Task: estimate the HSE06 ΔSCF on r2SCAN+rVV10 geometries result for a Si atom (bonded to 2 H and 2 I, and to N of the surface) of intact adsorbed SiH2I2 on NH2/H-terminated Si(100)-(2×1) (one of each per dimer, all NH2 on the same side of the dimer row) (adsorbed at an areal density of 0.85/nm²) (remark: its lab check passed, but had no case like this; at best metastable, as a reacted form is lower).
Answer: Si 2p3/2 BE (vs. E_vac of the adsorbate-free surface, one-point calibration to experiment) 105.60 eV and binding energy offset of the silicon 2p3/2 photoemission peak from the substrate's own peak 2.25 eV

Q: What does PBEsol ΔSCF on r2SCAN+rVV10 geometries give for a surface Si atom (bonded to 2 Si and Ge, and to Cl of the adsorbate; 0.7 Å below the adsorbate-free surface's top heavy atom) beside intact adsorbed HfCl4 on bare Si0.5Ge0.5(100) slab with surface dimers buckled in a p(2 × 2) pattern (adsorbed at an areal density of 0.82/nm²) (remark: its lab check passed, but had no case like this; one random arrangement of the alloy)?
A: The Si 2p3/2 BE (vs. E_vac of the adsorbate-free surface, one-point calibration to experiment) is 104.89 eV and the binding energy offset of the silicon 2p3/2 photoemission peak from the substrate's own peak is 0.60 eV.

Task: estimate the PBEsol ΔSCF on r2SCAN+rVV10 geometries result for a surface Si atom (bonded to 3 N, and to Cl of the adsorbate; 0.3 Å below the adsorbate-free surface's top heavy atom) beside intact adsorbed Cl2 on bare β-Si3N4 (0001) surface (adsorbed at an areal density of 0.67/nm²) (remark: its lab check passed, but had no case like this; the surface is metastable, as it has a lower form; at best metastable, as a reacted form is lower).
Answer: Si 2p3/2 BE (vs. E_vac of the adsorbate-free surface, one-point calibration to experiment) 106.99 eV and binding energy offset of the silicon 2p3/2 photoemission peak from the substrate's own peak 0.27 eV